Calculated properties

formula & symmetry & method & result \\
\hline
Bi9CaLa2 & P4/mmm, no. 123 & r2SCAN+rVV10 & N_3d(E_F) of Ca in states/(eV·Ca atom) 0.22; N_5d(E_F) of La in states/(eV·La atom) 0.45; N_4f(E_F) of La in states/(eV·La atom) 0.19; N_6s(E_F) of Bi in states/(eV·Bi atom) 0.034; N_6p(E_F) of Bi in states/(eV·Bi atom) 0.48 \\
PSnY2 & R-3m, no. 166 & r2SCAN+rVV10 & volume 25.7 Å3/atom \\